Formula; Space group; Case; Method; Result
HfTi3C4; R-3m, #166; -; DFT (PBEsol); B0 260 GPa
BaSr8CaSi4Se8; R-3m; -; DFT (r2SCAN); volume 28.6 Å3/atom
LaTeCl; Pnma, #62; -; r²SCAN+rVV10; "ρ 5.92 g/cm3; E_hull (compound itself excluded from the hull) -28 meV/atom; energy of cohesion 5.05 eV/atom"
MgCdZn2Be4Te8; P1, #1; -; DFT (r2SCAN); B0 51 GPa
LaTaO4; Pna21; -; r²SCAN, of the electrons alone, at long wavelengths; "birefringence Δn 0.061; optical index n 2.171"
MgCd2GeTe4; I-4, #82; -; hybrid DFT (HSE06); calculated smallest direct gap 2.09 eV
Ti12GeW2O32; Fmmm, #69; -; r²SCAN+rVV10; volume 10.6 Å3/atom
Sr3NiCu3; C2/m, #12; (100) facet, spin-unpolarized; DFT (r2SCAN); surface energy 0.33 J/m^2